Simulation summary

InN, Er on the In site
functional: r2SCAN
Bader charge of the Er atom (defect charge 0): 1.94 e